{"formula": "B₂NP", "sg": "P6̄m2", "xc": "DFT-LDA", "harmonic mean of the directional hole effective masses [m_e]": 0.080}
{"formula": "W₂Mo₂Se₃Te₅", "sg": "P3m1", "case": "-1% [0001] uniaxial strain", "xc": "optB88-vdW", "remark": "doubtful", "harmonic mean of the directional hole effective masses [m_e]": 0.735}
{"formula": "Na₂TeO₃ (sodium tellurite)", "sg": "Pma2", "case": "-0.75% [100] uniaxial strain", "xc": "RPBE", "harmonic mean of the directional hole effective masses [m_e]": 1.905}
{"formula": "CsLiZnF₄", "sg": "P4/mmm", "case": "at a pressure of 6 GPa", "xc": "r2SCAN meta-GGA", "harmonic mean of the directional hole effective masses [m_e]": 1.439}
{"formula": "Na₃Li₃Cl₄I₂", "sg": "P2/m", "xc": "DFT (PBEsol)", "harmonic mean of the directional hole effective masses [m_e]": 0.621}
{"formula": "m-lithium zirconate", "xc": "DFT (PBE)", "remark": "doubtful", "harmonic mean of the directional hole effective masses [m_e]": 1.492}
{"formula": "SnO₂ (tin dioxide)", "sg": "C222₁", "xc": "PBE+U", "remark": "doubtful", "harmonic mean of the directional hole effective masses [m_e]": 6.155}
{"formula": "BaCaZr₂O₆", "sg": "Pmm2", "xc": "r2SCAN meta-GGA", "remark": "doubtful", "harmonic mean of the directional hole effective masses [m_e]": 1.803}